DFT results

When the reaction between F(HO)2Si-OSiH3 and two molecules of HF is calculated with ωB97M-V (PySCF), the reaction energy is -0.127 eV.